{"compound": "Ag6Ga3Al2", "space_group": "R-3m", "method": "r²SCAN", "imaginary part of the interband dielectric function at 3 eV": 7.6, "imaginary part of the interband dielectric function at 5 eV": 4.5}
{"compound": "NbRhPt4", "space_group": "C2/m, monoclinic", "method": "r²SCAN", "imaginary part of the interband dielectric function at 0.5 eV": 135, "imaginary part of the interband dielectric function at 0.75 eV": 86, "imaginary part of the interband dielectric function at 1 eV": 53, "imaginary part of the interband dielectric function at 1.25 eV": 42, "imaginary part of the interband dielectric function at 1.5 eV": 39, "imaginary part of the interband dielectric function at 2 eV": 33}
{"compound": "Zr3Al", "space_group": "I4/mmm, tetragonal", "method": "r²SCAN", "imaginary part of the interband dielectric function at 3 eV": 20, "imaginary part of the interband dielectric function at 5 eV": 8.2}
{"compound": "ZrPdAuZn", "space_group": "F-43m, cubic", "method": "r²SCAN", "imaginary part of the interband dielectric function at 3 eV": 9.0, "imaginary part of the interband dielectric function at 5 eV": 11}